{"compound": "F absorbed interstitially beneath the Si/Ti mixed-terminated (131) surface of C54-type TiSi2", "system": "cell axes ordered a < b < c, 1.4 F/nm², most stable subsurface site (2.15–4.3 Å)", "method": "r2SCAN+rVV10 on rescaled rev-vdW-DF2 geometries", "remark": "the same calculation in rev-vdW-DF2 missed its lab check on pure metals; metastable, as a structure with a displaced host atom lies lower", "absorption energy E_abs of F referenced to HF(g) − 1/2 H2(g) (negative when exothermic) [eV]": 1.89, "ΔE vs. F(ads) [eV]": 4.03}
{"compound": "subsurface interstitial P in the TiN(100) slab", "system": "areal phosphorus concentration 1.4 nm⁻², lowest-energy configuration with the atom 2.15–4.3 Å below the surface", "method": "RPBE on rescaled rev-vdW-DF2 geometries", "remark": "the same calculation in rev-vdW-DF2 missed its lab check on pure metals; metastable, as a structure with a displaced host atom lies over 1 eV lower", "reaction energy ΔE for PH3(g) → absorbed P + 3/2 H2(g) (ΔE < 0 exothermic) [eV]": 8.58, "ΔE vs. P(ads) [eV]": 8.31}
{"compound": "Al-terminated γ-TiAl(110) slab with Si in a subsurface interstitial position", "system": "indices of the four-atom cell, 1.5 Si atoms/nm², most stable site 2.15 to 5 Å deep", "method": "r2SCAN+rVV10 on rescaled rev-vdW-DF2 geometries", "remark": "the same calculation in rev-vdW-DF2 missed its lab check on pure metals; the slab may have a lower magnetic state; a whole plane shifted sideways, so it may depend on the slab's size; metastable, as a structure with a displaced host atom lies over 1 eV lower", "absorption energy (Si taken from solid Si, negative if exothermic) [eV]": 3.08}
{"compound": "subsurface interstitial S under the Pd(111) surface", "system": "1.7 S atoms/nm², most stable site up to 2.15 Å deep", "method": "BEEF-vdW on rescaled rev-vdW-DF2 geometries", "remark": "the same calculation in rev-vdW-DF2 missed its lab check on pure metals; a host atom moved far off its site", "absorption energy E_abs (S from gaseous H2S minus H2, negative values exothermic) [eV]": -0.55, "ΔE vs. S(ads) [eV]": 1.03}
{"compound": "subsurface S interstitial in Ni-terminated δ-Ni2Si(100)", "system": "a, b, c labelled so that b < a < c, 1.9 S atoms per square nanometre, most stable site no deeper than 2.15 Å", "method": "BEEF-vdW on rescaled rev-vdW-DF2 geometries", "remark": "the same calculation in rev-vdW-DF2 missed its lab check on pure metals; the clean slab may be magnetic; a host atom moved far off its site", "absorption energy E_abs (S from gaseous H2S minus H2, negative values exothermic) [eV]": 1.24}
{"compound": "atomic sulfur incorporated interstitially just below the (0001)-oriented Ti surface", "system": "areal sulfur concentration 1.9 nm⁻², lowest-energy configuration with the atom 2.15–4.3 Å below the surface", "method": "RPBE on rescaled rev-vdW-DF2 geometries", "remark": "the same calculation in rev-vdW-DF2 missed its lab check on pure metals; magnetic, but relaxed without spin", "absorption energy E_abs (S from gaseous H2S minus H2, negative values exothermic) [eV]": -1.68, "ΔE vs. S(ads) [eV]": 1.30}
{"compound": "subsurface interstitial B under the Al-terminated θ-CuAl2(001) surface", "system": "1.4 B atoms/nm², most stable site 2.15 to 5 Å deep", "method": "r2SCAN+rVV10 on rescaled rev-vdW-DF2 geometries", "remark": "the same calculation in rev-vdW-DF2 missed its lab check on pure metals", "reaction energy ΔE for BH3(g) → absorbed B + 3/2 H2(g) (ΔE < 0 exothermic) [eV]": 0.13, "ΔE vs. B(ads) [eV]": 0.23}
{"compound": "interstitial C atom beneath the NiAl(100) surface with Al termination", "system": "1.5 C nm⁻², minimum-energy subsurface site no deeper than 2.15 Å", "method": "RPBE on rescaled rev-vdW-DF2 geometries", "remark": "the same calculation in rev-vdW-DF2 missed its lab check on pure metals; the clean slab may be magnetic; a host atom moved far off its site; metastable, as a structure with a displaced host atom lies lower", "carbon absorption energy from CH4 gas with release of 2 H2 to the gas phase (positive = endothermic) [eV]": 3.59}
{"compound": "interstitial B atom beneath the ScSi(010) surface with Sc termination", "system": "lattice axes ordered c < a < b, 1.7 B/nm², most favourable site in the 2.15–4.3 Å subsurface region", "method": "BEEF-vdW on rescaled rev-vdW-DF2 geometries", "remark": "the same calculation in rev-vdW-DF2 missed its lab check on pure metals", "reaction energy ΔE for BH3(g) → absorbed B + 3/2 H2(g) (ΔE < 0 exothermic) [eV]": 0.50, "ΔE vs. B(ads) [eV]": -0.26}